## 4H hexagonal silver, +6.75% shear deformation between [1-100] and [0001]
PW91 results
remark: doubtful
mean Fermi velocity: 12.99 10⁵ m/s